| Crystal | System | Functional | Remark | Result |
|---|---|---|---|---|
| OH-terminated amorphous Al₂O₃ (7.2 OH nm⁻²) | Br atom (bonded to Al of the surface) of reacted SiBr4 (split into Br3HOSi (with OH from the slab, with no bond to the surface) and Br (on Al)), adsorption density 0.90 nm⁻² | r2SCAN on r2SCAN+rVV10 geometries | one small patch, and a learned potential made the glass; the surface is metastable, as it has a lower form; other products may be lower | initial-state Bader charge of Br (no core hole) -0.80 e; Bader charge on Br in the core-hole state, including the charge of the hole 0.04 e; gain in QTAIM electron population of the adsorbate due to the core hole (exaggerates the charge transfer) 0.13 |
| pristine Cu(111) | Br atom (bonded to Hf, and to Cu of the surface; one of 2 alike) of intact adsorbed HfBr4, adsorption density 1.14 nm⁻² | r2SCAN on r2SCAN+rVV10 geometries | - | initial-state Bader charge of Br (no core hole) -0.56 e; Bader charge on Br in the core-hole state, including the charge of the hole 0.01 e; gain in QTAIM electron population of the adsorbate due to the core hole (exaggerates the charge transfer) 0.64 |
| clean NiAl(110) surface | Br atom (bonded to Al and 2 Ni of the surface) of adsorbed atomic Br, adsorption density 1.08 nm⁻² | r2SCAN on r2SCAN+rVV10 geometries | - | initial-state Bader charge of Br (no core hole) -0.61 e; Bader charge on Br in the core-hole state, including the charge of the hole -0.09 e; gain in QTAIM electron population of the adsorbate due to the core hole (exaggerates the charge transfer) 0.49 |
| unpassivated silicon (100) in the p(2×2) tilted-dimer structure | Br atom (bonded to Si of the surface) of reacted SiBr4 (split into Br3Si (on Si) and Br (on Si)), adsorption density 0.85 nm⁻² | r2SCAN on r2SCAN+rVV10 geometries | other products may be lower | initial-state Bader charge of Br (no core hole) -0.67 e; Bader charge on Br in the core-hole state, including the charge of the hole 0.02 e; gain in QTAIM electron population of the adsorbate due to the core hole (exaggerates the charge transfer) 0.09 |
| clean RuAl(110) surface | Br atom (bonded to 2 Ru of the surface) of adsorbed atomic Br, adsorption density 1.00 nm⁻² | r2SCAN on r2SCAN+rVV10 geometries | - | initial-state Bader charge of Br (no core hole) -0.42 e; Bader charge on Br in the core-hole state, including the charge of the hole 0.00 e; gain in QTAIM electron population of the adsorbate due to the core hole (exaggerates the charge transfer) 0.58 |
| a-Si₃N₄ with 4.3 NH₂/nm² and 4.3 NH/nm² | Br atom (bonded to Hf; one of 4 alike) of intact adsorbed HfBr4, adsorption density 0.86 nm⁻² | r2SCAN on r2SCAN+rVV10 geometries | one small patch, and a learned potential made the glass; the surface is metastable, as it has a lower form; at best metastable, as a reacted form is lower | initial-state Bader charge of Br (no core hole) -0.63 e; Bader charge on Br in the core-hole state, including the charge of the hole 0.05 e; gain in QTAIM electron population of the adsorbate due to the core hole (exaggerates the charge transfer) 0.16; initial-state ΔBE(Br 3d5/2) range across like atoms (max − min) 0.13 eV |
| clean NiSi(010) surface (indexed in Pnma with b as the shortest axis) | Br atom (in Br3Si; bonded to Si; one of 2 alike) of reacted SiBr4 (split into Br3Si (on Ni and Si) and Br (on Si)), adsorption density 0.89 nm⁻² | r2SCAN on r2SCAN+rVV10 geometries | the thin slab distorts; the surface is metastable, as it has a lower form; other products may be lower | initial-state Bader charge of Br (no core hole) -0.65 e; Bader charge on Br in the core-hole state, including the charge of the hole -0.01 e; gain in QTAIM electron population of the adsorbate due to the core hole (exaggerates the charge transfer) 0.60; initial-state ΔBE(Br 3d5/2) range across like atoms (max − min) 0.09 eV |
| pristine Mo(110) | Br atom (bonded to Hf, and to 3 Mo of the surface; one of 2 alike) of intact adsorbed HfBr4, adsorption density 0.89 nm⁻² | r2SCAN on r2SCAN+rVV10 geometries | partly dissociated, with a bond stretched by over 18% | initial-state Bader charge of Br (no core hole) -0.60 e; Bader charge on Br in the core-hole state, including the charge of the hole -0.10 e; gain in QTAIM electron population of the adsorbate due to the core hole (exaggerates the charge transfer) 0.62 |